formula	symmetry	system	theory	result	measured
tetragonal BTO	-	-	rev-vdW-DF2	calculated min. direct gap 2.239 eV	smallest direct gap 3.13 eV (tetragonal, single crystal, 298 K, from k^2 extrapolation, optical absorption edge)
tetragonal FeZnTe2	P-4m2	-	PBEsol	max. atomic spin moment ms 2.807 μ_B	-
CdSnGe2O7	C2	+2% uniaxial strain along [100], other dimensions held	r2SCAN	average nearest-neighbor distance 1.823 Å; shortest O–X distance (X in the first shell) 1.743 Å; maximum first-shell O–neighbour separation r_max 1.772 Å	-
rhombohedral TaAl	R-3m	-	LDA	V/N 16 A^3/atom	-
W3MoO12	I4mm	at 12 GPa	MACE-MPA-0 (machine-learned potential)	V/N 14 A^3/atom	-
trigonal Mn3PtNi2Sb3	P3m1	-	LDA	magnetization M 1.3 Bohr magnetons per atom	-
orthorhombic Cs2MnTe2	Ibam	-	r2SCANh	max. atomic spin moment ms 4.463 μ_B	-
HfMoSe4	-	sheet	PBE	average nearest-neighbor distance 2.594 Å; geometric thickness (center to center of the outermost atoms) 3.415 Å; unit cell dimension a 3.465 Å; unit-cell edge length b 6.107 Å; Hf-site bond length averaged over the 6 nearest neighbours 2.673 Å	-